- CuPt-type GaAs0.5Sb0.5, (11-20) surface, film thickness 6.4 Å: DFT (PBE) theoretical band gap 0.18 eV; vs experiment: bulk GaAs0.5Sb0.5 (alloy, F-43m): band gap 0.81 eV
- HfOS (space group P213), (001) surface, 11.3 Å film: DFT-LDA electron affinity 3.44 eV
- Y2BiNbO7 (space group Imma): DFT (PBE) volume 14.1 Å³/atom
- W2B (space group I4/mcm), (101) surface, film thickness 9.0 Å: DFT-LDA (remark: doubtful: it includes the strain energy of another functional's geometry) surface energy 3.94 J/m2
- θ-Al2O3 (space group C2/m), (100) surface, film thickness 5.8 Å: r2SCAN meta-GGA (remark: doubtful: it includes the strain energy of another functional's geometry) surface energy 0.81 J/m2; vs experiment: Al2O3 (phase not stated): mean surface energy 0.905 J/m² (polycrystal)
- Nb6BC3 (space group C2), neutral vacancy on the Nb sublattice (site 4 of 4), supercell size: 30 atoms, reference: pure elements: DFT-LDA (remark: doubtful: it includes the strain energy of another functional's geometry) defect formation energy 3.61 eV
- AgLiF2 (space group Pmn21), (100) surface, film thickness 6.3 Å: DFT (PBEsol) electron affinity 4.57 eV
- CrCs2S2 (space group Ibam), Br dopant on a S site, doped with 25% bromine: DFT (PBEsol) net spin moment of the cell 9 μB, largest spin moment on one atom 3.383 μB